(1 0 0) Al2 Ca1 Rh2 surface (space group No. 129), 8.5 Å thick film
functional: DFT (PBEsol)
WF: 4.04 eV

Cu1 Ir2 La2 (space group No. 12), Hf incorporated on the La sublattice, substituted fraction x = 1/12
functional: r2SCAN meta-GGA
lattice parameter a: 9.477 angstrom
lattice parameter b: 5.809 angstrom
length of lattice vector c: 4.279 angstrom
doped-site bond distance d_avg, averaged over the 15 nearest neighbours: 3.235 angstrom
relative change in mean atomic volume: -1.608 %

titanium (Ti) (space group No. 166), (11-20) slab, 5.8 Å thick film
functional: PET-OMat-S (machine-learned potential)
surface energy σ: 1.79 J/m²
observed: Ti (phase not stated): mean surface energy = 1.7 J/m² (high temperature, printed temperature unit doubtful)

(1 0 0) Ta4 W1 surface (space group No. 87), 7.3 Å thick film
functional: GAM
WF: 3.94 eV

C1 Ga1 Hf3 (space group No. 63), neutral antisite Hf on the Ga sublattice, 30-atom simulation cell, with respect to the elemental phases
functional: SevenNet-l3i5 (machine-learned potential)
defect formation enthalpy ΔH_f: 2.23 eV

Ba3CaGa3 (space group P63/mmc)
functional: DFT (PBEsol)
density of states within about 0.4 eV of the Fermi energy: 0.606 states/eV per atom

Pd1 Ti1 Zr1 (space group No. 123)
functional: PET-OMAD-S (machine-learned potential)
Hill-averaged shear modulus G_H: 46.54 GPa
modulus of elasticity (Hill average): 124.7 GPa
second-order elastic constant C11: 184.2 GPa
second-order elastic constant C12: 97.71 GPa
second-order elastic constant C13: 115.8 GPa
second-order elastic constant C33: 145.7 GPa

BeCdSe2 (space group I-42d), (110) surface, 6.0 Å film
functional: DFT (PBEsol)
electron affinity: 3.71 eV

ordered Mg0.5Hg0.5S (space group No. 33)
functional: TM
remark: doubtful: it includes the strain energy of another functional's geometry
enthalpy of formation: -0.80 eV atom⁻¹

MgHg2Zn5S8 (space group P3m1), Ga substituting for Zn (site 4 of 5), 1 in 15
functional: DFT (PBEsol)
substitution energy: 1.13 eV

Ca1 Cl1 Fe1 O2 (space group No. 12), neutral Fe-site vacancy, calculated in a cell of 30 atoms
functional: HSE06 hybrid DFT
remark: not the ground state
calculated widest gap in the density of states around E_F: 0.792 eV
calculated energy gap between occupied and unoccupied states: 0.792 eV
total magnetization of the cell: 22 Bohr magnetons
maximum spin magnetic moment on a single atom: 3.942 Bohr magnetons

MgZnBi, sheet
functional: WC
WF: 3.85 eV

Ge2 O3 (space group No. 148), isolated sheet, 1-layer slab
functional: r²SCAN+rVV10
mean nearest-neighbor separation: 1.905 angstrom
thickness between the outermost atoms: 4.096 angstrom
lattice parameter a: 4.843 angstrom

Hf1 Ir1 Rh1 Sc1 (space group No. 216), Ru incorporated on the Rh sublattice, substituted fraction x = 1/8
functional: r2SCAN meta-GGA
substitution energy: 0.33 eV

Cu10 In1 La1 (space group No. 47), neutral Cu-site vacancy (site 1 of 5), calculated in a cell of 24 atoms
functional: r2SCAN meta-GGA
density of states within about 0.4 eV of the Fermi energy: 0.397 states/eV per atom

Cu1 Ti1 Zr1 (space group No. 129)
functional: HISS
density of states within about 0.4 eV of the Fermi energy: 0.421 states/eV per atom

(1 1 0) Pd1 Ti1 Zn2 surface (space group No. 216), 10.8 Å thick film
functional: rMS-RPBEl
density of states within about 0.2 eV of the Fermi energy: 0.556 states/eV per atom

ordered SnS0.5Se1.5 (space group No. 2)
functional: PET-OMat-S+D3(BJ) (machine-learned potential)
Hill-averaged shear modulus G_H: 24.15 GPa
modulus of elasticity (Hill average): 59.79 GPa
Hill-averaged Poisson ratio: 0.238

Cl5 Rb1 Sn2 (space group No. 140), Ga incorporated on the Sn sublattice, 25% Ga substitution
functional: DFT (PBEsol)
total magnetization of the cell: 1 Bohr magnetons
maximum spin magnetic moment on a single atom: 0.376 Bohr magnetons

(1 0 0) Ba2 Se4 Ti1 surface (space group No. 139), 4.9 Å thick film
functional: optB88-vdW
electron affinity: 3.68 eV

In3 Se4 (space group No. 166), Mo incorporated on the In sublattice (6-fold site), substituted fraction x = 1/12
functional: rVV10
remark: doubtful
total magnetization of the cell: 2.528 Bohr magnetons

Ti2NbPt3 (space group Imma)
functional: PBEsol+DMFT
largest local d moment surviving at long times in the paramagnet: 0.296 Bohr magnetons
largest instantaneous d-electron local moment: 1.735 Bohr magnetons
quasiparticle mass enhancement: 1.209

As1 Bi1 Cd2 Cs2 (space group No. 99), neutral Cs self-interstitial, 24-atom simulation cell, with respect to the elemental phases
functional: PET-OMat-S (machine-learned potential)
defect formation enthalpy ΔH_f: 1.51 eV

FeCo2Pt, (100) film, about 7 Å thick
functional: DFT (PBEsol)
magnetization M: 1.69 μB per atom